DFT results

* Li₂CdSiS₄ (I4̄, #82): r2SCAN meta-GGA unit cell dimension a 5.622 Å, lattice parameter c 10.55 Å
* BaZn₂O₃ (Immm, #71): r2SCAN meta-GGA unit cell dimension a 3.531 Å, unit-cell edge length b 4.310 Å, lattice parameter c 10.47 Å